First-principles data

the (10-10) Rh₇B₃ surface (P6₃mc) was studied in DFT (r2SCAN), where its vacuum work function equals 4.77 eV.
Within VASP (LDA), 60 nm P-doped Si (4×10²⁰ cm⁻³) on B-doped Si (1×10¹⁸ cm⁻³) after annealing at 1250 °C for 0.001 s with 0.62 times the interstitial concentration is found to have a sheet resistance Rsq of 84.0 Ω/sq and an active dopant conc. (surface) of 35.0 10¹⁹ cm⁻³.